First-principles data

At the HSE06 on r²SCAN+rVV10 geometries level, a free-standing (110) film of 3 cation layers cut from zinc blende (F-43m) GaN (Miller indices referred to a 4.5 × 4.5 × 4.5 Å cell, clean surface) (remark: this method missed its lab check; the k-mesh can miss a band edge) shows a bulk-referenced ionization potential (average of the two surfaces) of 6.38 eV.
At the RPBE//r²SCAN+rVV10 level, the reaction SiH2Cl2(g) → SiH2Cl* + Cl* (dissociative adsorption; SiH2Cl goes to the Ge atom and Cl to the Sn atom) at the two atoms of one dimer (bare Ge and bare Sn) on Ge(001)-(2×1):H surface, apart from the reacting sites (A = 2.56 nm² per surface cell) (remark: r2SCAN+rVV10 missed its lab check on barriers; a barrierless path may exist) shows an E_a from the adsorbed state of 0.39 eV, an energy of the transition state above the separated reactants of 0.79 eV, a reverse activation energy of 1.39 eV and an energetic span δE, max(E_j − E_i) with state j after state i of 0.79 eV.
According to rev-vdW-DF2//r²SCAN+rVV10, the reaction WCl5 → WCl5* (between the inhibitors) at a full inhibitor layer of butanethiol (bound by BuSH → C4H9* + S* + ½ H2; 2.7 per nm²) on W(110) (clean surface) (A = 1.48 nm² per cell) (remark: not checked against measurements; the inhibitors move aside, over an unknown barrier) has a ΔE_rxn (separated reactants → adsorbed products) of -2.22 eV.
At the r²SCAN+rVV10 level, tricarbonyl(2,3-dimethylbutadiene)ruthenium adsorbed on Mo(110) (clean surface) (A = 1.12 nm² per cell) shows a Δμ_z of the cell on adsorption, with z along the outward normal and positive meaning positive end outward of 0.44 e Å, a Φ(with adsorbate) − Φ(without adsorbate) of -0.76 eV, a ΔE_ZPE of adsorption of -0.08 eV and an entropy change upon adsorption within the harmonic approximation, T = 250 °C, p = 1 bar of -260 J/(mol K).
According to r²SCAN on r²SCAN+rVV10 geometries, an N atom (in C8H22HfN3; bonded to 2 C and Hf; one of 2 alike) of the adsorbed product of the step O-Hf(NEt2)3* + NH3 → O-Hf(NH2)(NEt2)2* + HNEt2 (earlier: Hf(NEt2)4 binds at O-H and loses NEt2 as HNEt2) on (101) face of alpha-cristobalite SiO2 carrying 4.9 hydroxyls per square nanometre as single silanols (surface coverage 0.61 nm⁻²) (remark: the product may have lower forms) has a ground-state QTAIM charge of N of -1.28 e, a final-state partial charge on N from Bader analysis, including the charge of the core hole of -1.20 e, a change in adsorbate Bader electron population from the ground state to the core-hole state (overestimates electron transfer) of 0.12 and a spread of the N 1s initial-state shifts across like atoms (highest minus lowest) of 0.11 eV.
According to r²SCAN + T-matrix and Boltzmann transport, a Mg dopant on a Zn site in rhombohedral GaInO4Zn (R3m) (ordered structural model, uncharged defects at 1 × 10²⁶ m⁻³, orientation-averaged) (remark: this method missed its lab check; the real, disordered material conducts heat much less well) has a κ_ph at 300 K for a 20 nm phonon-boundary scattering length of 5.38 W/m-K, a κ_ph at 300 K for a 100 nm phonon-boundary scattering length of 9.59 W/m-K and a κ_ph at 300 K for a 1000 nm phonon-boundary scattering length of 16.5 W/m-K.
According to scalar-relativistic r²SCAN, a free pair of neutral oxygen and neon atoms (lowest electronic state found, interaction energy divided by the bare nuclear Coulomb repulsion) (remark: not checked against measurements) has a screening function φ(0.07 Å) of 0.632, a screening function φ(0.1 Å) of 0.537, a screening function φ(0.125 Å) of 0.470, a screening function φ(0.15 Å) of 0.415, a screening function φ(0.2 Å) of 0.333 and a screening function φ(0.25 Å) of 0.274.
At the r²SCAN on r²SCAN+rVV10 geometries level, the reaction Si-N + H2O → Si-OH + H-N of one molecule with one Si-N bond in amorphous SiOCN with 11% H (modelled as Si40O40N18C10H14) (mean over 3 typical bonds) (remark: barely checked against measurements; the glass is a bond-switching model; probably about 0.2 eV too low, to judge by coupled cluster on molecules; at some sites the attacked bond doesn't fully break; at some sites it includes a lasting rearrangement of the glass; at some sites a higher saddle may lie on the way) shows a TS energy (relative to the isolated molecule and bare glass) of 1.61 eV.
According to HSE06-D3(BJ)//r²SCAN+rVV10, the reaction OH* + Hacac → acac* + H2O (Hacac = acetylacetone (enol)) on wurtzite CoO(0001) with 5.7 bridging OH per nm² (a model of cobalt's native oxide) (1.40 nm² cell) (remark: r2SCAN+rVV10 missed its lab check on barriers) has an activation barrier relative to the adsorbed state of 0.12 eV and a saddle-point energy relative to the isolated reactants of -0.60 eV.
At the rev-vdW-DF2 level, Ta(HN(CH3)2)(NH2)* dissociation to Ta(NH2)* + HN(CH3)2* on ε-TaN(10-11) (N-terminated) (remark: this method puts whole depositions too far uphill) shows a reaction energy at infinite separation of the adsorbed species of -0.23 eV.
According to optB88-vdW//rev-vdW-DF2, the reaction CH3OH(a) → CH3O(a) + H(a) on RhSi(011) in the MnP structure with Si termination (axes b < a < c) (remark: not checked against measurements) has a reaction energy at infinite separation of the adsorbed species of -0.86 eV.
According to r²SCAN+rVV10, zinc blende AlN doped with 16.7% In on the cation sites (0 GPa, Al40In8N48 quasirandom supercell, single configuration) (remark: not checked against measurements) has an energy difference from the wurtzite phase, E − E_wurtzite of 15.6 meV per formula unit.
According to harmonic transition-state theory on RPBE//rev-vdW-DF2, the elementary step CH3CNCH3* + * → CH3NCCH2* + H* on Cu(111) has a decadic logarithm of the forward rate coefficient in s⁻¹ at 200 °C of -5.0, a decadic logarithm of the forward rate coefficient in s⁻¹ at 300 °C of -2.0, a decadic logarithm of the forward rate coefficient in s⁻¹ at 400 °C of 0.1 and a log10 of the backward rate constant in site⁻¹ s⁻¹ at 300 °C and unit coverages of 7.2.
At the ωB97M-V//r²SCAN+rVV10 level, InCl3 adsorbed on hydroxylated wurtzite ZnO(10-10), with 3.0 terminal OH, 3.0 bridging OH and 3.0 H2O per nm² (0.75 intact molecules per nm²) (remark: not checked against measurements; counts from the monomer, though the vapour can be largely dimers; a bond of the surface opens) shows an E_slab+ads − E_slab − E_ads,free of -2.38 eV.
According to r²SCAN-D4/SMD//B3LYP-D4, the aqueous cleavage of the Si-O bond of Si(OH)F2-OSiH3 (a cluster model of SiO2) by water (helped by NH4⁺) (with 3 extra explicit water molecules and 1 M etchant, via an associative route) (remark: this method missed its lab check; the change with temperature is unreliable) has a log10 k (Eyring, per bond, k in s⁻¹, 80 °C, 1 M etchant) of 4.6.
According to PBE0-D3(BJ)//ωB97X-D3(BJ), gaseous W(CO)4(CNMe) (name: tetracarbonyl(methyl isocyanide)tungsten) (remark: not checked against measurements) has an IE_v of 7.55 eV, an adiabatic ionisation potential (AIP) of 7.45 eV, a vertical electron affinity (VEA) of 1.44 eV, an EA (adiabatic) of 1.78 eV and an anion vertical detachment energy of 2.22 eV.
According to transition-state theory with Eckart tunneling on ωB97M-V//ωB97X-D3(BJ), the TaI4 + HI abstraction channel of the gas-phase H + TaI5 reaction (remark: not checked against measurements; strong spin-orbit coupling is left out) has a common logarithm of the limiting high-pressure reaction probability per collision at 100 °C of -2.0, a common logarithm of the limiting high-pressure reaction probability per collision at 200 °C of -1.8, a common logarithm of the limiting high-pressure reaction probability per collision at 300 °C of -1.7 and a common logarithm of the limiting high-pressure reaction probability per collision at 400 °C of -1.6.
At the PBE0-D3(BJ) level, gaseous NbCl5(py) (py: pyridine) shows a smallest Nb-Cl interatomic distance, central atom to ligand of 2.265 Å, a largest Nb-Cl separation between central Nb and a ligand Cl of 2.326 Å, a Nb-N bond length (central atom to ligand) of 2.375 Å, an IAO net atomic charge on the central niobium atom of 1.31 e and a net atomic charge of the central niobium atom by Bader partitioning of 2.51 e.
At the rev-vdW-DF2 on r²SCAN+rVV10 geometries level, single Au atom on free-standing monolayer 1H-MoTe2 with a single Mo vacancy (remark: the same calculation in r2SCAN+rVV10 missed its lab check) shows a binding strength at the deepest site, measured from the isolated atom (positive if bound) of 3.77 eV, a saddle-point energy for passing through, measured from the free-atom limit of -1.74 eV, an energy at the most stable site relative to an adatom on the pristine sheet of -2.51 eV and an energy change from an adatom on the pristine sheet to the transition state for crossing the sheet of -0.48 eV.
According to transition-state theory on rev-vdW-DF2//r²SCAN+rVV10, the reaction Si3H8(g) + H* → SiH3* + Si2H6(g) (exchange with a surface group; the molecule's Si atom gives one of its own H atoms to the leaving group, and takes the surface's) at a surface Ge atom next to Si on hydrogen-passivated silicon (001) surface with 2×1 periodicity (A = 2.36 nm² per surface cell) (remark: not checked against measurements) has a log10 r (r in s⁻¹ per free site), from the gas phase at 1 Torr and 400 °C of -8.1, a log10 r (r in s⁻¹ per free site), from the gas phase at 1 Torr and 600 °C of -5.9, a log10 r (r in s⁻¹ per free site), from the gas phase at 1 Torr and 800 °C of -4.6, a log10 r (r in s⁻¹ per free site), from the gas phase at 1 Torr and 1000 °C of -3.6, a log10 k_ads→TS (k in s⁻¹) at 400 °C of 0.9 and a log10 k_ads→TS (k in s⁻¹) at 600 °C of 3.6.
At the r²SCAN level, B2 PdSc shows a length of lattice vector a of 3.294 Å. In the lab, PdSc (Pm-3m) shows a = 3.282 Å (CsCl type).
At the GGA-PBEsol level, Zr-alloyed CaTiO3 perovskite with 3 Zr on the Ti sublattice per 8 formula units (one SQS supercell relaxed to zero stress, P1 symmetry) (remark: not checked against measurements) shows a frequency of the lowest optical mode at Γ in the 40-atom cell without LO-TO splitting of 78 1/cm and a frequency of the hardest optical Γ mode in the 40-atom cell with no LO-TO correction of 791 1/cm.
According to r²SCAN+rVV10, epitaxial Mg strained to the in-plane lattice of Ta(100) (3 monolayers) has an E_vac − E_F of 3.67 eV, a nearest-neighbour distance between first-layer atoms and substrate Ta atoms of 2.99 Å and a magnitude of the topmost atomic layer's Hirshfeld magnetic moment per atom (spin only) of 0.00 μ_B.
At the harmonic transition-state theory on r²SCAN+rVV10//rev-vdW-DF2 level, the bond scission of adsorbed Al(C2H5)3F that gives Al(C2H5)2F* and C2H5* on the Al-terminated (110) surface of Al3Ta (remark: the same calculation in rev-vdW-DF2 missed its lab check on barriers) shows a decadic logarithm of the forward rate coefficient in s⁻¹ at 200 °C of 6.6, a decadic logarithm of the forward rate coefficient in s⁻¹ at 300 °C of 7.7, a decadic logarithm of the forward rate coefficient in s⁻¹ at 400 °C of 8.6 and a log10 of the backward rate constant in site⁻¹ s⁻¹ at 300 °C and unit coverages of 3.6.
According to r²SCAN, TiRh3 (Pm-3m) (remark: not checked against measurements) has a S_F,open/S_F,total of 36 %, a closed hole pocket share of the Fermi surface area of 45 % and a S_e,closed/S_FS (area ratio, closed electron pockets to total Fermi surface) of 19 %.
At the PBEsol + Landauer transport level, interstitial O at the Σ11 (113)[1-10] symmetric tilt grain boundary in fluorite CoSi2 (areal solute density 1.07 atoms/nm²) (remark: the same calculation in r2SCAN missed its lab check on pure metals' clean boundaries; may not be converged) shows a change in specific resistance relative to the clean grain boundary of 0.14 fΩ m², a Sharvin-corrected specific resistance of 2.01 fΩ m², a mean probability of electron backscattering at the interface of 62.0 % and a Landauer–Büttiker conductance per unit area of 0.3080 ×10¹⁵ S/m².
At the PBE0-D3(BJ)/SMD//B3LYP-D4 level, Ga–O bond cleavage in Ga(OH)2(H2O)-OGa(OH)2(H2O) (a cluster model of Ga2O3) by HBr in aqueous solution (with 3 extra waters treated explicitly, 1 mol L⁻¹ preassembled etchant, metal first coordinates the incoming group) (remark: this method missed its lab check; includes the metal's uptake of water; the metal may hold too few waters; forms with a further bridge, which can be much lower, were left out) shows a ΔG(separated reactants → reactant complex) at 25 °C of -19.0 kJ mol⁻¹, a Gibbs free energy of the intermediate (bond intact, new non-water ligand on the metal) relative to the separated reactants at 25 °C of -48.3 kJ mol⁻¹, a G_rel(TS2) at 25 °C (Ga–O bond rupture, isolated reactants = 0) of -9.7 kJ mol⁻¹ and a relative free energy of the product complex (PC) at 25 °C, with the sum of the isolated reactants set to zero of -41.2 kJ mol⁻¹.
According to ωB97M-V//r²SCAN+rVV10 with a CCSD(T) cluster correction, the reaction N-H* + SiH4 → N-SiH3* + H2 on amorphous Si2N2O with 1.7 NH2, 3.4 OH and 3.4 NH per nm² (1.18 nm² cell) (remark: not checked against measurements; its edge-sharing tetrahedra may be unusually reactive; one patch of a glass that a learned potential made; the slab has a lower form) has a ΔE_rxn (separated reactants → adsorbed products) of -0.54 eV, a reaction energy to the fully separated products, referenced to the separated reactants of -0.48 eV and a ΔE_des (gaseous product) of 0.06 eV.
At the LAK on r²SCAN geometries level, an O atom (bonded to 1 In, 1 Ga and 1 Zn; to 2 In, 1 Ga and 1 Zn without the defect; 2.73 Å from the defect) at interstitial H (charge -1; as a hydroxyl; nearest metals Zn at 2.4 Å, Zn at 2.5 Å, In at 2.7 Å, Zn at 2.9 Å and Zn at 3.3 Å) in a-InGaZnO (In:Ga:Zn = 5:1:6) (remark: such values missed their lab check; a learned potential made the glass; it may ionize in a larger cell; metals trap two of the electrons, and in HSE06 such forms are almost never as stable as charge +1) shows an electric quadrupole coupling constant C_Q of the O-17 nucleus of 4.15 MHz.
At the HISS level, a Si dangling bond (backed by two Si and one Ge, a centre of the Pb family) near the interface of SiO2 on Si0.5Ge0.5(001) coherently strained to Si (0.9 Å into the Si0.5Ge0.5 from interface 1, total charge +1, reaction: Si-H + H on an anion → bare Si + H2) (remark: one path at one site in one model; the same calculation in HSE06 missed its lab check) shows a reverse activation energy of 0.17 eV.
According to ωB97M-V//r²SCAN+rVV10, atomic H adsorbed on 4H-SiC(0001), with one H on each top Si atom (coverage of 1.02 nm⁻²) (remark: not checked against measurements; at best metastable, as a reacted form is lower in r2SCAN+rVV10; a bond of the surface opens) has an E_slab+ads − E_slab − E_ads,free of 0.09 eV and a ΔE_ads relative to ½ H2(g) of 2.44 eV.
According to harmonic transition-state theory on RPBE//rev-vdW-DF2, Al(CH3)2Cl2* + Ti(CH3)Cl2* → Ti(CH3)2Cl2* + Al(CH3)Cl2* on Al3Ti(110) (Al termination) (remark: close to its periodic image, so may depend on the cell's size; only an estimate, as no saddle converged) has a log10 of the forward rate constant in s⁻¹ at 200 °C, per site at unit coverages of -0.5, a log10 of the forward rate constant in s⁻¹ at 300 °C, per site at unit coverages of 1.6, a log10 of the forward rate constant in s⁻¹ at 400 °C, per site at unit coverages of 3.0 and a log10 of the backward rate constant in site⁻¹ s⁻¹ at 300 °C and unit coverages of 0.9.